DFT results

## β-gallium monosulfide (P6_3/mmc, hexagonal), conduction electrons
PBEsol on HSE06 bands results
drift mobility at 300 K: 42 cm² V⁻¹ s⁻¹
density-of-states-weighted mobility at 300 K: 170 cm² V⁻¹ s⁻¹
diffusivity at 300 K: 1.1 cm²/s
transport lifetime τ_tr at 300 K: 14 fs
acoustic phonon contribution to resistivity (to the nearest 5%): 10
conductivity effective mass at 300 K: 0.59 mₑ

## SrCuScSe2S (Cmcm)
HSE06 + spin-orbit coupling results
intrinsic thermopower at 900 K with a scattering rate proportional to the density of states: -358 uV/K